Calculated properties

According to r²SCAN+rVV10, a surface Mo atom (bonded to 10 Mo, and to Cl of the adsorbate; 0.1 Å above the adsorbate-free surface's top heavy atom; one of 3 alike) beside intact adsorbed SiHCl3 on bare Mo(110) (coverage 0.89 per nm²) (remark: at best metastable, as a reacted form is lower) has a shortest Mo–Mo bond length of 2.68 Å, a max. Mo-Mo bond distance of 3.18 Å and a r(Mo_surf–Cl_ads) of 2.77 Å.